{"compound": "beryllium aluminum silicate", "space_group": "P6/mcc", "method": "rVV10", "bulk modulus B [GPa]": 169, "lab value": "bulk modulus 181 GPa (beryl, 298 K, adiabatic, Voigt-Reuss-Hill average)"}